{"formula": "PtS2", "sg": "Fd-3m", "xc": "r2SCAN", "Poisson's ratio (Voigt–Reuss–Hill average)": 0.283, "polycrystalline longitudinal elastic wave velocity vl [km/s]": 3.820, "transverse elastic wave velocity in the polycrystal [km/s]": 2.102, "θD from the mean sound velocity [K]": 253.5}